DFT results

* Zn2Ga2S5 (No. 1): hybrid DFT (HSE06) calculated least direct gap 3.00 eV, calculated band gap with spin-orbit coupling 2.99 eV